Simulation summary

Compound	Case	Theory	Remark	Result
aqueous cleavage of the Si-N bond of SiF3-N(SiH3)2 (a cluster model of silicon nitride) by NH2OH (by its O)	explicit solvation by 3 further H2O, 1 mol dm⁻³ etchant, by an associative mechanism	ωB97M-V/SMD//B3LYP-D4	this method missed its lab check; the change with temperature is unreliable; ωB97M-V's Si-N barriers are far below those from measured etch rates	Gibbs free energy barrier at 80 °C (largest rise from the reactants or any preceding minimum) 57.4 kJ mol⁻¹; log10 of the Eyring rate constant per bond (s⁻¹) at 80 °C and 1 M etchant 4.4
the aqueous cleavage of the Si-O bond of Si(OH)3-OAl(OH)3⁻ (a cluster model of a silicate of Al) by OH⁻	3 further explicit waters, etchant at 1 mol/L, associative path	ωB97M-V/SMD//B3LYP-D4	this method missed its lab check; the change with temperature is unreliable; continuum solvation is poor at so high a charge; the metal has fewer neighbors than in many solids, so may react far more easily than its film; the metal may hold too few waters; forms with a further bridge, which can be much lower, were left out	Gibbs free energy barrier at 80 °C (largest rise from the reactants or any preceding minimum) 87.5 kJ mol⁻¹; log10 of the Eyring rate constant per bond (s⁻¹) at 80 °C and 1 M etchant -0.1
the aqueous cleavage of the Si-N bond of Si(OH)3-NHSiH3 (a cluster model of silicon nitride) by water (helped by acetic acid)	3 further explicit waters, etchant at 1 mol/L, associative path	ωB97M-V/SMD//B3LYP-D4	this method missed its lab check; the change with temperature is unreliable; ωB97M-V's Si-N barriers are far below those from measured etch rates	Gibbs free energy barrier at 80 °C (largest rise from the reactants or any preceding minimum) 57.8 kJ mol⁻¹; log10 of the Eyring rate constant per bond (s⁻¹) at 80 °C and 1 M etchant 4.3
Ga–O bond-breaking reaction of the Ga2O3 model cluster Ga(OH)2(H2O)-OGa(OH)2(H2O) with AcOH in water	3 added explicit waters, c(etchant) = 1 mol/L, via initial addition of the new group to the metal	ωB97M-V/SMD//B3LYP-D4	this method missed its lab check; the change with temperature is unreliable; the metal has fewer neighbors than in many solids, so may react far more easily than its film; the metal may hold too few waters; ωB97M-V's barriers on metals are below measured ones; forms with a further bridge, which can be much lower, were left out	Gibbs free energy barrier at 80 °C (largest rise from the reactants or any preceding minimum) 45.4 kJ mol⁻¹; log10 of the Eyring rate constant per bond (s⁻¹) at 80 °C and 1 M etchant 6.2
native-oxide Si-H bond rupture by HF in aqueous media (Si(OSiH3)(SiH3)2-H cluster model of the oxide on silicon)	explicit solvation by 3 further H2O, 1 mol dm⁻³ etchant, by an associative mechanism	ωB97M-V/SMD//B3LYP-D4	this method missed its lab check; the change with temperature is unreliable	Gibbs free energy barrier at 80 °C (largest rise from the reactants or any preceding minimum) 81.6 kJ mol⁻¹; log10 of the Eyring rate constant per bond (s⁻¹) at 80 °C and 1 M etchant 0.8
the aqueous cleavage of the Si-N bond of Si(NHSiH3)(OSiH3)(OH)-NHSiH3 (a cluster model of silicon oxynitride) by H3PO4	3 further explicit waters, etchant at 1 mol/L, associative path	ωB97M-V/SMD//B3LYP-D4	this method missed its lab check; the change with temperature is unreliable; ωB97M-V's Si-N barriers are far below those from measured etch rates	Gibbs free energy barrier at 80 °C (largest rise from the reactants or any preceding minimum) 58.4 kJ mol⁻¹; log10 of the Eyring rate constant per bond (s⁻¹) at 80 °C and 1 M etchant 4.2; Gibbs free energy barrier at 160 °C (largest rise from the reactants or any preceding minimum) 77.8 kJ mol⁻¹; log10 of the Eyring rate constant per bond (s⁻¹) at 160 °C and 1 M etchant 3.6
Ge–Si bond oxidation in Ge(SiH3)(OH)2-SiH3 (SiGe cluster model) by aqueous H2O2	3 extra explicit H2O, [etchant] = 1 M, multistep oxidation pathway	ωB97M-V/SMD//B3LYP-D4	this method missed its lab check; the change with temperature is unreliable; ωB97M-V's barriers for Ge and SiGe are far above those from measured etch rates	Gibbs free energy barrier at 80 °C (largest rise from the reactants or any preceding minimum) 97.1 kJ mol⁻¹; log10 of the Eyring rate constant per bond (s⁻¹) at 80 °C and 1 M etchant -1.5
acid hydrolysis of the Si–F bond in Si(OH)F2-F by aqueous H3O⁺	explicit solvation by 3 further H2O, 1 mol dm⁻³ etchant, by an associative mechanism	ωB97M-V/SMD//B3LYP-D4	this method missed its lab check; the change with temperature is unreliable; probably too high, as the hydronium must stay beside the bond	Gibbs free energy barrier at 80 °C (largest rise from the reactants or any preceding minimum) 88.6 kJ mol⁻¹; log10 of the Eyring rate constant per bond (s⁻¹) at 80 °C and 1 M etchant -0.2; Gibbs free energy barrier at 160 °C (largest rise from the reactants or any preceding minimum) 105.6 kJ mol⁻¹; log10 of the Eyring rate constant per bond (s⁻¹) at 160 °C and 1 M etchant 0.2
aqueous oxidation of the Si-Si bond of SiHF-Si on an edge of a ten-atom cage cut from silicon and capped with H, as on a (100) face (a cluster model of silicon) by peracetic acid	3 extra explicit H2O, [etchant] = 1 M, multistep oxidation pathway	ωB97M-V/SMD//B3LYP-D4	this method missed its lab check; the change with temperature is unreliable; a structure keeps a stray imaginary mode	Gibbs free energy barrier at 80 °C (largest rise from the reactants or any preceding minimum) 77.0 kJ mol⁻¹; log10 of the Eyring rate constant per bond (s⁻¹) at 80 °C and 1 M etchant 1.5
attack of NH3(aq) that breaks the Si–N bond of Si(NH2)3-NHSiH3 (a cluster representing silicon nitride)	explicit solvation by 3 further H2O, 1 mol dm⁻³ etchant, by an associative mechanism	ωB97M-V/SMD//B3LYP-D4	this method missed its lab check; the change with temperature is unreliable; ωB97M-V's Si-N barriers are far below those from measured etch rates	Gibbs free energy barrier at 80 °C (largest rise from the reactants or any preceding minimum) 122.6 kJ mol⁻¹; log10 of the Eyring rate constant per bond (s⁻¹) at 80 °C and 1 M etchant -5.3
aqueous-phase Mo–O bond scission in the MoO3 cluster model MoO2(OH)-OMoO2OH by HO2⁻ without O–O cleavage in the anion	3 added explicit waters, c(etchant) = 1 mol/L, via initial addition of the new group to the metal	ωB97M-V/SMD//B3LYP-D4	this method missed its lab check; the change with temperature is unreliable; the vibrations don't confirm a saddle; the metal has fewer neighbors than in many solids, so may react far more easily than its film; the metal may hold too few waters; ωB97M-V's barriers on metals are below measured ones; forms with a further bridge, which can be much lower, were left out	Gibbs free energy barrier at 80 °C (largest rise from the reactants or any preceding minimum) 49.8 kJ mol⁻¹; log10 of the Eyring rate constant per bond (s⁻¹) at 80 °C and 1 M etchant 5.5
aqueous oxidation of the Si-Si bond of Si(SiH3)(CH3)(OH)-SiH3 (a cluster model of silicon with carbon) by HO2⁻	3 extra explicit H2O, [etchant] = 1 M, multistep oxidation pathway	ωB97M-V/SMD//B3LYP-D4	this method missed its lab check; the change with temperature is unreliable	Gibbs free energy barrier at 80 °C (largest rise from the reactants or any preceding minimum) 36.9 kJ mol⁻¹; log10 of the Eyring rate constant per bond (s⁻¹) at 80 °C and 1 M etchant 7.4
aqueous cleavage of the Si-C bond of Si(OH)3-CH2OH (a cluster model of a low-k film, as made or after a plasma) by HF	explicit solvation by 3 further H2O, 1 mol dm⁻³ etchant, by an associative mechanism	ωB97M-V/SMD//B3LYP-D4	this method missed its lab check; the change with temperature is unreliable	Gibbs free energy barrier at 80 °C (largest rise from the reactants or any preceding minimum) 163.5 kJ mol⁻¹; log10 of the Eyring rate constant per bond (s⁻¹) at 80 °C and 1 M etchant -11.3
the aqueous cleavage of the Si-O bond of Si(CH3)(OH)2-OSiH3 (a cluster model of a low-k organosilicate) by F⁻ with NH4⁺	3 further explicit waters, etchant at 1 mol/L, its parts already together, associative path	ωB97M-V/SMD//B3LYP-D4	this method missed its lab check; the change with temperature is unreliable	Gibbs free energy barrier at 80 °C (largest rise from the reactants or any preceding minimum) 75.9 kJ mol⁻¹; log10 k (Eyring, per bond, k in s⁻¹, 80 °C, 1 M preassociated etchant) 1.6
the aqueous cleavage of the Si-C bond of Si(OSiH3)(OH)2-CH3 (a cluster model of a low-k organosilicate) by HF	3 further explicit waters, etchant at 1 mol/L, associative path	ωB97M-V/SMD//B3LYP-D4	this method missed its lab check; the change with temperature is unreliable	Gibbs free energy barrier at 80 °C (largest rise from the reactants or any preceding minimum) 172.8 kJ mol⁻¹; log10 of the Eyring rate constant per bond (s⁻¹) at 80 °C and 1 M etchant -12.7
aqueous cleavage of the Si-N bond of Si(NHSiH3)2F-NHSiH3 (a cluster model of silicon nitride) by NH2OH (by its O)	explicit solvation by 3 further H2O, 1 mol dm⁻³ etchant, by an associative mechanism	ωB97M-V/SMD//B3LYP-D4	this method missed its lab check; the change with temperature is unreliable; ωB97M-V's Si-N barriers are far below those from measured etch rates	Gibbs free energy barrier at 80 °C (largest rise from the reactants or any preceding minimum) 81.9 kJ mol⁻¹; log10 of the Eyring rate constant per bond (s⁻¹) at 80 °C and 1 M etchant 0.7